Simulation summary

β-Ga₂O₃ (C2/m), O-site Se, charge +2, on the O site with 3 Ga at 1.84 to 1.94 Å, atom: Ga with 3 O at 1.80 to 1.84 Å and 1 Se at 2.35 Å, 2.4 Å from the defect
functional: DFT (r2SCAN)
ground-state Bader charge of Ga: 1.79 e
Δq_Bader(Ga) relative to the pristine bulk: -0.12 e

the reaction SiHCl3* → SiCl3* + H* on Si-terminated CoSi2(111) precovered with 3.4 acac per nm², 1.49 nm² cell, acac: acetylacetonate
functional: harmonic transition-state theory on RPBE//rev-vdW-DF2
remark: the layer rearranges into a lower form than its reference; the layer has a lower arrangement that the search missed; counts from the reactant's rearranged layer; the barrier may be too low, as DFT didn't follow the whole path; a lower path may have been missed; may be too fast, as any rise to the separated fragments isn't counted; the reactant is unbound in this method, so this means little
log10 of the forward rate constant in s⁻¹ at 200 °C: -18.2
log10 of the forward rate constant in s⁻¹ at 300 °C: -12.9
log10 of the forward rate constant in s⁻¹ at 400 °C: -9.1